First-principles data

Formula	Space group	Case	Method	Result	lab value
monoclinic gallium(III) sulfide	#9	-	r2SCAN	volumetric mass density 3.58 g/cc; energy relative to the most stable decomposition products -31 meV/atom; cohesive energy Ec 3.70 eV atom⁻¹	density 3.74 g/cm³ (α, monoclinic), cohesive energy 3.92 eV per atom (heats of formation)
AsGeNi	#31	-	r2SCAN	V/N 15.6 Å³/atom	-
SiSe	Pnma	(011) surface	HSE06, as a correction to r2SCAN+rVV10	HSE06-calculated ionization energy (IE) 4.84 eV; EA (HSE06, most stable surface) 4.12 eV	-
Al20Cr2U	#227	-	r2SCAN	average formation energy E_f for a vacancy set 0.71 eV	-
Mg3Se2Te	#36	-	HSE06	theoretical E_gap 3.44 eV	-
Pb2Rb2Se3	#14	(001) face, slab: large	the study of adsorption in HSE06 (starting from r2SCAN+rVV10's structures)	HSE06 ΔE_ads(H) 0.85 eV	-
AlBCu2Te4	#82	-	r2SCAN	volumetric mass density 5.73 g/cc; energy relative to the most stable decomposition products 93 meV/atom; cohesive energy Ec 3.47 eV atom⁻¹	-
CNGS	#150	Cu at an interstitial site	r2SCAN, against HSE06's band edges	donor ionisation energy (EC − ED) 0.51 eV; depth ΔE of the deepest defect level from the closer of Ec and Ev 2.36 eV; acceptor CTL w.r.t. VBM 4.82 eV	-